{"compound": "HfNbC2", "space_group": "P4/mmm", "system": "1 + 1 superlattice", "method": "RPBE", "enthalpy of formation [eV per atom]": -0.81}
{"compound": "AlZrC₂", "space_group": "No. 166", "method": "r2SCAN", "enthalpy of formation [eV per atom]": -0.18}
{"compound": "HfPdSi", "space_group": "No. 216", "method": "r2SCAN", "enthalpy of formation [eV per atom]": -0.80}
{"compound": "β′-TiNi₂Al", "method": "SevenNet-0 (machine-learned potential)", "enthalpy of formation [eV per atom]": -0.66}